Computed values

formula & symmetry & case & functional & result \\
\hline
Bi2ErO4I & No. 123 & - & r²SCAN & elastic modulus c11 172 GPa; elastic modulus c12 85.6 GPa; elastic modulus c13 34.0 GPa; elastic modulus c33 86.6 GPa; elastic modulus c44 28.9 GPa; elastic modulus c66 85.2 GPa \\
C6H18N4O4 & No. 14 & - & r2SCAN+rVV10 & elastic modulus c44 3.7 GPa; elastic modulus c55 7.6 GPa; elastic modulus c66 3.7 GPa; elastic modulus c15 -5.9 GPa; elastic modulus c25 -1.3 GPa; elastic modulus c35 -2.7 GPa \\
Mn3Mg2La5O15 & No. 2 & - & r2SCAN+U & magnetic moment 0.00 Bohr magnetons per atom \\
SrRbCs2F5 & No. 71 & - & r²SCAN & atomic volume 24.5 Å3/atom \\
AlInAg2Se4 & No. 82 & - & r2SCAN+rVV10 & magnitude of C_Q(Al) 0.489 MHz; max. NQR freq. (Al) 0.147 MHz; V_zz(Se) -13.4 ×10²¹ V/m²; EFG asymmetry parameter η at the Se site 0.97 \\
ULi3S4 & No. 139 & - & r²SCAN & absolute value of the spin moment μ_S at the U site (SOC included) 1.07 μB \\
HfPd12Sn3 & P4/mmm & 119Sn Mössbauer spectrum & r²SCAN & site-averaged isomer shift δ_IS (CaSnO3 or SnO2 reference) 1.71 mm/s \\
Ti6Bi7SrO24 & No. 1 & - & r²SCAN & V_zz(Sr) -2.51 ×10²¹ V/m²; EFG asymmetry parameter η at the Sr site 0.67; magnitude of C_Q(Sr) 18.5 MHz; max. NQR freq. (Sr) 2.97 MHz \\